First-principles data

crystal & case & theory & remark & result \\
\hline
Im-3m Ta(111) on P6322 BaAl2O4(0001) & - & r2SCAN+rVV10 with HSE06 band edges & this method failed a lab check: a barrier's change between two metals on one substrate & electron barrier height 1.61 eV; hole barrier height 4.02 eV \\
I4/m Zr5Te4(110) on I41/amd ZrSiO4(110) & - & r2SCAN+rVV10 & - & d$_{min}$ (film–substrate) 2.17 Å; interface dipole -0.51 eV \\
ErAu in contact with AlN(10-10) & - & r2SCAN with HSE06 band edges & this method failed its lab check; 4f levels left out & electron barrier height 2.41 eV; hole barrier height 3.20 eV \\
HfZn2 on 6H-SiC(000-1) & - & r2SCAN with HSE06 band edges & this method failed its lab check & electron barrier height 0.31 eV; hole barrier height 2.60 eV \\
MoSeTe/HfS$_{2}$ van der Waals heterostructure & - & r2SCAN+rVV10 with HSE06 band edges & unreliable, as it has next to no gap & conduction-band edge of MoSeTe above that of HfS$_{2}$ 1.329 eV \\
c-BN(110) covered by Pt(100) & - & r2SCAN+rVV10 with HSE06 band edges & this method failed a lab check: a barrier's change between two metals on one substrate & electron barrier height 3.28 eV; hole barrier height 2.51 eV \\
Cu(100)/YAlO$_{3}$(100) & - & r2SCAN+rVV10 & this method failed a lab check: work of separation & work of separation W$_{sep}$ 1.25 J/m² \\
β-Al0.25In0.25Ga1.5O3/β-AlGaO3 on β-Ga2O3(010) & - & a dielectric-dependent hybrid + spin-orbit coupling & - & conduction-band edge of β-AlGaO$_{3}$ above that of β-Al$_{0.25}$In$_{0.25}$Ga$_{1.5}$O$_{3}$ 1.102 eV; calculated E$_{g}$(β-Al$_{0.25}$In$_{0.25}$Ga$_{1.5}$O$_{3}$) 5.016 eV; calculated E$_{g}$(β-AlGaO$_{3}$) 6.116 eV \\
PtCoO$_{2}$ in contact with α-Ga$_{2}$O$_{3}$(0001) & - & r²SCAN & - & interface energy E$_{int}$ 0.16 J/m² \\
rhombohedral Ga$_{2}$O$_{3}$(0001) covered by Ni$_{2}$In$_{3}$(0001) & - & r2SCAN+rVV10 with HSE06 band edges & this method failed a lab check: a barrier's change between two metals on one substrate & electron barrier height 1.24 eV; hole barrier height 3.39 eV \\
Hf$_{0.6}$Sc$_{0.4}$O$_{1.1}$N$_{0.47}$/GaN & - & dielectric-dependent PBE0 & a learned potential made the glass & calculated E$_{g}$,ins 4.218 eV \\
amorphous SiO$_{2}$/predominantly crystalline HfO$_{2}$ with an oxide layer of 75% sodium and 25% tin & - & r2SCAN with HSE06's opening & a learned potential made the glass & calculated VBM-to-CBM gap of the slab 4.129 eV \\
Pt(001) on a Ti$_{5}$Si$_{3}$(10−10) (Mn5Si3 type) substrate & - & r2SCAN+rVV10 & - & interfacial spacing d 1.66 Å \\
ErSi in contact with 3C-SiC(110) & - & r²SCAN & - & interface energy E$_{int}$ 2.05 J/m² \\
cubic CdSe(111)A/Bi$_{2}$Se$_{3}$(0001) & - & r2SCAN+rVV10 & - & work of separation W$_{sep}$ 0.38 J/m²; d$_{min}$ (film–substrate) 3.01 Å \\
1L-arsenene/Mg(10-10) & - & r2SCAN+rVV10 with HSE06 band edges & this method failed a lab check: a barrier's change between two contacts, against spectra & electron barrier height 0.493 eV; hole barrier height 1.611 eV \\
1L-SnO/PtTe$_{2}$ & - & r2SCAN+rVV10 with HSE06 band edges & this method failed a lab check: a barrier's change between two contacts, against spectra & electron barrier height 2.013 eV; hole barrier height 1.976 eV \\
SrO(100)/Cs$_{2}$TeBr$_{6}$(100) & - & r2SCAN+rVV10 & - & work of separation W$_{sep}$ 0.19 J/m²; d$_{min}$ (film–substrate) 3.37 Å; interface dipole -0.15 eV \\
Hf$_{2}$Si in contact with Si(001), with Ga segregation & - & r²SCAN & - & interface energy E$_{int}$ 1.07 J/m² \\
InAs$_{0.625}$P$_{0.375}$/InAs$_{0.75}$P$_{0.25}$ heterojunction, coherently strained to (001)-oriented InAs & - & HSE06 + spin-orbit coupling & - & conduction-band edge of InAs$_{0.75}$P$_{0.25}$ above that of InAs$_{0.625}$P$_{0.375}$ -0.055 eV; valence-band edge of InAs$_{0.625}$P$_{0.375}$ above that of InAs$_{0.75}$P$_{0.25}$ -0.031 eV; calculated E$_{g}$(InAs$_{0.625}$P$_{0.375}$) 0.558 eV; calculated E$_{g}$(InAs$_{0.75}$P$_{0.25}$) 0.471 eV \\
TaN in contact with InAs(110) & - & r2SCAN with HSE06 band edges & this method failed a lab check: a barrier's change between two contacts on one III–V crystal; this method failed a lab check: a barrier's change between two nitrides or other such compounds on Si or Ge & electron barrier height -0.38 eV; hole barrier height 0.63 eV \\
Mo$_{3}$Si in contact with GaAs(001) & - & r²SCAN & - & interface energy E$_{int}$ 1.29 J/m² \\
In$_{0.25}$Al$_{0.75}$P/In$_{0.125}$Al$_{0.875}$P$_{0.6875}$Sb$_{0.3125}$ heterojunction, coherently strained to (110)-oriented GaAs & - & HSE06 + spin-orbit coupling & - & conduction-band edge of In$_{0.125}$Al$_{0.875}$P$_{0.6875}$Sb$_{0.3125}$ above that of In$_{0.25}$Al$_{0.75}$P -0.097 eV; valence-band edge of In$_{0.25}$Al$_{0.75}$P above that of In$_{0.125}$Al$_{0.875}$P$_{0.6875}$Sb$_{0.3125}$ -0.731 eV; calculated E$_{g}$(In$_{0.25}$Al$_{0.75}$P) 2.154 eV; calculated E$_{g}$(In$_{0.125}$Al$_{0.875}$P$_{0.6875}$Sb$_{0.3125}$) 1.326 eV \\
Au(111) on a MgTiO$_{3}$(0001) (ilmenite type) substrate & - & r2SCAN+rVV10 & this method failed a lab check: a work of adhesion's change between two substrates & work of separation W$_{sep}$ 0.73 J/m²; W$_{ad}$ (capped at 2γ_metal) 0.73 J/m²; Young–Dupré contact angle 114 ° \\
SrN$_{6}$(011)/Cu$_{2}$O(110) & - & r2SCAN+rVV10 with HSE06 band edges & - & valence-band edge of SrN$_{6}$ above that of Cu$_{2}$O -1.86 eV; conduction-band edge of SrN$_{6}$ above that of Cu$_{2}$O 1.10 eV \\
YH$_{2}$(111)/Ba$_{3}$P$_{14}$(10-1) & - & r2SCAN+rVV10 & this method failed a lab check: work of separation & work of separation W$_{sep}$ 0.53 J/m² \\
interfacial Sb occupying an Ge-or-Si site in the C49-TiSi$_{2}$(010)/Si$_{0.5}$Ge$_{0.5}$(001) contact & 1.62×10¹⁴ per cm² & HSE06 & the reference site may not be converged; a lone dopant may differ; an idealized interface; the same calculation in r2SCAN failed its lab check & interface segregation energy with respect to a bulk-like site in Si$_{0.5}$Ge$_{0.5}$ -1.31 eV; difference in dopant formation energy, interface minus bulk C49-TiSi$_{2}$ -1.85 eV; ΔE$_{part}$ = E$_{bulk}$(C49-TiSi$_{2}$) − E$_{bulk}$(Si$_{0.5}$Ge$_{0.5}$) 0.54 eV \\
Si$_{0.6}$Hf$_{0.4}$O$_{2}$/GaN & - & dielectric-dependent PBE0 & a learned potential made the glass & calculated E$_{g}$,ins 7.980 eV \\
TiAlN$_{2}$(001) [rock salt (100)]/rhombohedral GeTe(11-20) & - & r2SCAN+rVV10 & this method failed a lab check: work of separation & work of separation W$_{sep}$ 1.34 J/m² \\
Rb$_{2}$PtC$_{2}$(10-10)/CdZnTe$_{2}$(100) [zincblende (110)] & - & r2SCAN+rVV10 & - & work of separation W$_{sep}$ 0.21 J/m²; d$_{min}$ (film–substrate) 3.62 Å; interface dipole -1.64 eV \\
cubic TaN(100)/Ga$_{2}$Se$_{3}$(010) & - & r2SCAN+rVV10 & this method failed a lab check: work of separation & work of separation W$_{sep}$ 1.27 J/m² \\
CaMg$_{2}$Sb$_{2}$(0001)/Ba$_{3}$Nb$_{2}$O$_{8}$(0001) & - & r2SCAN+rVV10 & - & work of separation W$_{sep}$ 0.84 J/m²; d$_{min}$ (film–substrate) 2.01 Å; interface dipole 2.07 eV \\